- Mg2Cd2HgSe5 (Imm2): LDA atomic volume 27 Å3/atom
- K2BrCl (Cmmm): LDA (VWN) computed band-gap energy 4.1 eV
- ZnCd5S4Te2 (P1): HSE06 computed band-gap energy 1.4 eV
- NaLiZnS2 (P3m1): LDA+U atomic volume 17 Å3/atom
- Al5P2As2Sb (Imm2): LDA (remark: doubtful) hole effective mass (harmonic mean over directions) 0.397 m_0
- W2Al (I4/mmm): rev-vdW-DF2 (remark: without LO-TO splitting) ω_max(Γ) 342 cm^-1
- Ca2Ta2O7 (Fd-3m), -4.5% uniaxial strain along [111]: vdW-DF-cx elastic strain energy 23.10 meV atom⁻¹, uniaxial tensile stress (negative in compression) -12.66 GPa
- PtPbBiO6 (P312), +2.4% biaxial strain in the (0001) plane: SevenNet-0 (machine-learned potential) (remark: without LO-TO splitting) ω_max(Γ) 505 cm^-1
- α-AgGaO2 (R-3m), +2% uniaxial strain along [11-20]: GW (G0W0@HSE06) computed min. direct gap 3.803 eV [experimental value: unstrained AgGaO2 (β, cristobalite structure, Pna21): band gap = 2.18 eV]
- ZrMo2CN2 (Imm2): r²SCAN atomic volume 11 Å3/atom
- HfNb2Ni6Ga3 (Immm): HSE06 atomic volume 13 Å3/atom
- Mg4HfAg (P4/mmm): GGA-PBEsol calculated density 5.215 g cm⁻³, mean nearest-neighbour distance 2.974 angstrom, lattice parameter a 3.121 angstrom, unit-cell edge length c 12.54 angstrom, mean bond length between the Hf site and its 12 nearest neighbours 3.117 angstrom